A (110)-oriented surface of GeBiTe2 (space group P2/m, No. 10) (9.2 Å thick) was studied in PBEsol (remark: doubtful), where its DOS near EF (about ±0.2 eV) equals 0.575 states/eV per atom.